Crystal & Space group & Case & Theory & Remark & Electron work function [eV] \\
\hline
TaVC₂ & C2/m & (1 0 0)-oriented surface, film 12.9 angstroms in thickness & r²SCAN & - & 3.9 \\
FePt2Zn & P4/mmm & (110) surface, 7.8 Å film & GGA-PBEsol & - & 5.0 \\
RhNb & - & (101) surface slab, thickness: approx. 11 Å & optB86b-vdW & - & 4.5 \\
Ag₄LaBa₃ & P4/mmm & (1 1 0)-oriented surface, film 8.3 angstroms in thickness & GGA-PBEsol & - & 2.6 \\
ReMoS₄ & Pc & nanosheet, 1-layer-thick film & rev-vdW-DF2 & - & 4.6 \\
ordered Y₂Si₀.₅Ge₀.₅S & I4̄m2 & (1 0 0)-oriented surface, film 5.6 angstroms in thickness & SG4 & - & 3.4 \\
Ni₅Ir & Cm & (0 1 0)-oriented surface, film 7.6 angstroms in thickness & GGA-PBEsol & - & 4.7 \\
ordered Zr₀.₂₅Ti₀.₇₅Te₂ & R3̄m & nanosheet, 1-layer-thick film & r2SCAN+D3(BJ) & - & 5.0 \\
Ga₂Ta₄C & - & (100) surface slab, thickness ≈ 7 Å, indices referred to the ordered cell & HSE & - & 4.4 \\
GaTi₂C MAX phase & - & (112̄0)-oriented surface, film 6.1 angstroms in thickness & r2SCAN+SOC & - & 3.1 \\
VZrHfS₆ & - & Ta-for-vanadium substitution in a sheet, on 1 of 4 sublattice sites & GGA-PBEsol & - & 5.8 \\
Hf2NbAg & P4/mmm & (110) surface, 4.8 Å film & HSE & - & 4.1 \\
Y2Cu2Ga & Immm & (100) surface, 6.2 Å film & HSE & - & 3.5 \\
Cu₂La₂CaO₆ & I4/mmm & (1 0 1)-oriented surface, film 11.1 angstroms in thickness & HSEsol & doubtful & 4.6 \\
Pd6Cu5Ge & - & (010) film, about 13 Å thick (on the ordered crystal's own axes), with Ni for the outermost Cu & GGA-PBEsol & - & 5.1 \\
Sn₂InTe₃ & P3̄m1 & (112̄0)-oriented surface, film 6.6 angstroms in thickness & MS1 & - & 4.4 \\
CuCo₂Ti₂ & P4/mbm & (1 0 0)-oriented surface, film 13.3 angstroms in thickness & HSE & - & 3.7 \\
Mo₃N₂ & R3̄m & (101̄1)-oriented surface, film 9.8 angstroms in thickness & r2SCAN+rVV10 & - & 4.6 \\
α-zirconium monosilicide & Pnma & (1 1 0)-oriented surface, film 8.3 angstroms in thickness & LDA & - & 4.2 \\
PtW₄Ta₅ & P4/mmm & (1 1 0)-oriented surface, film 9.1 angstroms in thickness & HSE12 & - & 4.9 \\
Au₅Y₃ & P6̄2m & (101̄0)-oriented surface, film 12.6 angstroms in thickness & r²SCAN & - & 3.5 \\
InCu₅Au₆ & - & (001) surface slab, film thickness ~13 Å, {110}-oriented with respect to the parent cubic axes, Ni in place of the outermost Au & GGA-PBEsol & - & 4.9 \\
Al₂AgTi & I4̄m2 & (1 0 0)-oriented surface, film 9.7 angstroms in thickness & HSE & - & 4.2 \\
CuPd₂Sc & - & (100) surface slab, film thickness ca. 10 Å, Miller indices {110} referred to the underlying tetragonal lattice & HSE & - & 3.7 \\
ordered Hf₀.₆Zr₀.₄S₁.₆Te₀.₄ & Cm & nanosheet, number of layers: 2 & vdW-DF-C09 & - & 5.2 \\
NbTi & - & (110) surface slab, ~10 Å thick, outermost Nb replaced by Ta & GGA-PBEsol & - & 4.9 \\
Ga₅Ge & Cmmm & (0 1 0)-oriented surface, film 11.9 angstroms in thickness & HISS & - & 4.4 \\
PtY₂Te & R3̄m & (112̄0)-oriented surface, film 8.2 angstroms in thickness & r2SCAN+D3(BJ) & - & 3.4 \\
LaCa₅N₄ & C2/m & (1 0 0)-oriented surface, film 7.6 angstroms in thickness & GGA-PBEsol & - & 3.1 \\
AgPdY₂ & P4/mmm & (1 1 0)-oriented surface, film 9.9 angstroms in thickness & HISS & - & 3.1 \\
Cr₂V & I4/mmm & (0 0 1)-oriented surface, film 12.9 angstroms in thickness & GGA-PBEsol & - & 3.8 \\
ScRhPtZn & F-43m & (110) surface, 4.4 Å film & GGA-PBEsol & - & 4.1 \\